Simulation summary

monoclinic K6Au2Si3Ge5 (Pm, no. 6) by mBJ => calculated band gap Eg 1.0 eV